Calculated properties

Calculations on GaN(0001) with 3.8 × 10¹⁴ HF/cm² adsorbed on an initial termination of 75% Ga–OH and 25% Ga–H$_2$O (1.05 nm² cell) with r2SCAN+rVV10 (remark: a rebuilt layer, which a real surface needn't reach; from a provisional projection; the polar slab has an unscreened field; the starting surface has a lower form) yield an ICOHP(F-Ga), mean for added F bonded to 1 Ga of -6.16 eV and a mean fluorine–gallium bond order (ICOBI) for added fluorine bound to 1 Ga of 0.55. With r2SCAN+rVV10, we obtain for a rearranged form of fluorinated β-Ga2O3(010), with terminal F and bridging F, after replacing 2.2 O per nm² by 2 F each (1.37 nm² cell) (remark: a rebuilt layer, which a real surface needn't reach; from a provisional projection) an ICOHP(F-Ga), mean for added F bonded to 2 Ga of -4.57 eV and a mean fluorine–gallium bond order (ICOBI) for added fluorine bound to 2 Ga of 0.39.